Simulation summary

Bi2Ge2O7 [C2/m, no. 12] by DFT-PBEsol => effective mass of electrons 0.52 m0
Sc2GeS4 [Fd-3m] by SevenNet-0 (machine-learned potential) (remark: without LO-TO splitting) => highest optical phonon frequency at Γ 303 1/cm
Ca2LuNi7P3 (calcium lutetium nickel phosphide) [I-4m2, no. 119] by DFT-HSE06 => computed band-gap energy 0.00 eV
GaB4P5 [R3m], -1.5% biaxial strain in the (0001) plane by PET-OMat-S (machine-learned potential) => V/N 12.9 Å³ per atom